Task: estimate the r2SCAN result for Eu₂Zn₂GeSn (space group P6̄m2, no. 187) (remark: doubtful: it relaxed to a cell whose proportions differ from the given one's by over 8%).
Answer: min. optical phonon freq. at Γ (imag. as negative) 31.35 cm-1

Q: What does PBEsol give for NbMoCo (space group I4mm, no. 107)?
A: The min. optical phonon freq. at Γ (imag. as negative) is 132.5 cm-1.

Task: estimate the PET-OMat-S (machine-learned potential) result for VCo₂ (space group Immm, no. 71).
Answer: min. optical phonon freq. at Γ (imag. as negative) 145.8 cm-1

Task: estimate the PET-OMat-S (machine-learned potential) result for Mg₂FeIr₄Ge₃ (space group P4̄m2, no. 115).
Answer: min. optical phonon freq. at Γ (imag. as negative) 33.93 cm-1

Task: estimate the PET-OMAD-S+D3(BJ) (machine-learned potential) result for C₆H₄BCl₃N₂Se (space group C2/m, no. 12) (at 1.5 gigapascals).
Answer: min. optical phonon freq. at Γ (imag. as negative) 72.98 cm-1

Task: estimate the r2SCAN result for Ga₂AlAsP₂ (space group C222₁, no. 20).
Answer: min. optical phonon freq. at Γ (imag. as negative) 93.37 cm-1, ⟨ε∞⟩ 9.135 and orientationally averaged refractive index in the long-wavelength limit 3.022

Task: estimate the rVV10 result for Ti₂S₃Te (space group P3m1, no. 156).
Answer: min. optical phonon freq. at Γ (imag. as negative) 30.51 cm-1

Q: What does PBEsol give for SrPdTl (space group P6̄2m, no. 189)?
A: The min. optical phonon freq. at Γ (imag. as negative) is 56.66 cm-1.

Task: estimate the MACE-MPA-0 (machine-learned potential) result for LiAl2NbO6 (space group R3).
Answer: min. optical phonon freq. at Γ (imag. as negative) 202.7 cm-1

Task: estimate the SevenNet-l3i5 (machine-learned potential) result for BaSbO3 (space group C2/m).
Answer: min. optical phonon freq. at Γ (imag. as negative) 28.30 cm-1

Q: What does MACE-MPA-0 (machine-learned potential) give for Ti₇Sn (space group I4/mmm, no. 139)?
A: The min. optical phonon freq. at Γ (imag. as negative) is 45.45 cm-1.

Q: What does PET-OMat-S (machine-learned potential) give for NiCu₆ (space group R3̄, no. 148)?
A: The min. optical phonon freq. at Γ (imag. as negative) is 144.8 cm-1.

Task: estimate the r2SCAN result for In4NP2As (space group Pm).
Answer: min. optical phonon freq. at Γ (imag. as negative) 47.60 cm-1

Task: estimate the SevenNet-0 (machine-learned potential) result for Y₃Pt₂In₃ (space group P6̄2m, no. 189).
Answer: min. optical phonon freq. at Γ (imag. as negative) 61.88 cm-1

Q: What does MACE-MPA-0 (machine-learned potential) give for Ni₃Al₄ (space group R3̄m, no. 166)?
A: The min. optical phonon freq. at Γ (imag. as negative) is 123.5 cm-1.

Task: estimate the PBEsol result for ReRuFeAl (space group F4̄3m, no. 216).
Answer: min. optical phonon freq. at Γ (imag. as negative) 133.4 cm-1